Calculated properties

r2SCAN+rVV10 with HSE06 band edges run on ZnSiO3(100) [C2/c] covered by CoSn2(110) [I4/mcm] (remark: this method failed a lab check: a barrier's change between two metals on one substrate) finished: electron barrier = 2.01 eV, hole barrier = 3.54 eV
r2SCAN+rVV10 with HSE06 band edges run on Fd-3m MgAl2O4(100) on Pm-3m BaSnO3(100) finished: valence offset (film less substrate) = 0.127 eV, conduction offset (film less substrate) = 4.81 eV
r2SCAN+rVV10 run on La2Zr2O7(110) [Fd-3m] covered by Pt(110) [Fm-3m] (remark: this method failed a lab check: work of separation) finished: work of separation = 1.29 J/m²
GGA-PBEsol run on SnBa9O10 (space group #4) finished: bulk modulus = 61 GPa
r2SCAN+rVV10 with HSE06 band edges run on CsN3(100) [I4/mcm]/MoS2(0001) [P63/mmc] interface finished: valence offset (film less substrate) = -0.291 eV, conduction offset (film less substrate) = 3.67 eV
r²SCAN run on Bi2Ca4O9 (space group #165) finished: net moment = 0.0 μB/atom
r2SCAN+rVV10 with HSE06 band edges run on MgAl2O4(100) [Fd-3m]/ZnAl2O4(100) [Fd-3m] interface, lattice match 2 finished: valence offset (film less substrate) = -0.502 eV, conduction offset (film less substrate) = 0.729 eV
r2SCAN+rVV10 run on BaS(100) [Fm-3m] covered by WN(10-10) [P-6m2] finished: shortest distance across = 2.40 Å, interface dipole = 1.88 eV
r2SCAN+rVV10 run on SnO2(100) [P42/mnm] covered by CoB(001) [Pnma], lattice match 2 finished: shortest distance across = 1.32 Å, interface dipole = -1.25 eV
r²SCAN run on Ru/ZnS(001) stack finished: interface energy = 1.91 J/m²
r2SCAN+rVV10 run on Pm-3m TaIr3(111) on P63mc AlN(11-20) (remark: this method failed a lab check: work of separation) finished: work of separation = 2.94 J/m²
r2SCAN+rVV10 run on CuAl2(110) [I4/mcm] covered by ZrN(100) [Fm-3m] finished: work of separation = 1.73 J/m², shortest distance across = 1.98 Å, contact potential = -2.21 eV
r2SCAN+rVV10 with HSE06 band edges run on AlSb(110) [F-43m]/ZnGa2O4(110) [Fd-3m] interface finished: valence offset (film less substrate) = 3.71 eV, conduction offset (film less substrate) = 0.841 eV